Computed values

formula  space group  case  method  result
RbKS₃  Cmc2₁  [001] axis strained uniaxially by -3%  PET-OMat-S (machine-learned potential)  elastic strain energy 1.143 meV/atom; uniaxial normal stress (compression negative) -0.427 GPa
LiBeAs  P4/nmm  biaxially strained by +2.25% in the (110) plane  DFT-PBE  elastic strain energy 2.856 meV/atom; average in-plane normal stress (+ tensile, − compressive) 1.374 GPa
WNbO₄  Cmmm  biaxially strained by +3% in the (001) plane  PET-MAD-S 1.6 (machine-learned potential)  elastic strain energy 35.31 meV/atom; average in-plane normal stress (+ tensile, − compressive) 15.85 GPa
YAlO3  Imma  +2% biaxial strain in the (001) plane  MACE-MPA-0 (machine-learned potential)  elastic strain energy 8.329 meV/atom; average in-plane normal stress (+ tensile, − compressive) 6.191 GPa
SnWO₅  Pm  [100] axis strained uniaxially by -1.2%  DFT-PBE  elastic strain energy 1.026 meV/atom; uniaxial normal stress (compression negative) -1.949 GPa
MgGeO₃  R32  biaxially strained by +0.8% in the (112̄0) plane  DFT-PBE  elastic strain energy 1.154 meV/atom; average in-plane normal stress (+ tensile, − compressive) 2.593 GPa
ZnSiO₃  C2/m  +3% strain along the [010] axis, no transverse cell relaxation  DFT (LDA)  elastic strain energy 9.430 meV/atom; uniaxial normal stress (compression negative) 10.62 GPa
GeSi₂O₆  C222  [001] axis strained uniaxially by -2.25%  DFT (LDA)  elastic strain energy 1.701 meV/atom; uniaxial normal stress (compression negative) -1.545 GPa
In₃Ga₅TeSe₇  Cm  biaxially strained by +1.6% in the (100) plane  PBE+D3(BJ)  elastic strain energy 3.465 meV/atom; average in-plane normal stress (+ tensile, − compressive) 1.338 GPa
rutile GeO₂  P4₂/mnm  [001] axis strained uniaxially by -1.5%  PET-OMAD-S (machine-learned potential)  elastic strain energy 2.812 meV/atom; uniaxial normal stress (compression negative) -6.392 GPa
Mg₄SnSiO₈  F4̄3m  under biaxial strain of +3% in the (001) plane, other dimensions fixed  MACE-MPA-0 (machine-learned potential)  elastic strain energy 19.42 meV/atom; average in-plane normal stress (+ tensile, − compressive) 8.816 GPa
BaGa₂H₂  P3̄m1  [0001] axis strained uniaxially by -1.5%  PET-MAD-S 1.6 (machine-learned potential)  elastic strain energy 0.648 meV/atom; uniaxial normal stress (compression negative) -0.820 GPa
Hf₅Zr₂N₇  C2/m  biaxially strained by +2% in the (010) plane  PET-OMAD-S (machine-learned potential)  elastic strain energy 12.94 meV/atom; average in-plane normal stress (+ tensile, − compressive) 8.747 GPa
CaMg2Sb2  P-3m1  +2.4% uniaxial strain along [1-100], other dimensions held  MACE-MPA-0+D3(BJ) (machine-learned potential)  elastic strain energy 3.868 meV/atom; uniaxial normal stress (compression negative) 1.824 GPa
BN  P6̄m2  +2.25% [11̄00]/[0001] shear strain  DFT (LDA)  elastic strain energy 0.090 meV/atom; shear component of the stress tensor 0.140 GPa
HfZr₃O₈  P4̄m2  [110] axis strained uniaxially by +1.6%  DFT-PBE  elastic strain energy 3.450 meV/atom; uniaxial normal stress (compression negative) 6.200 GPa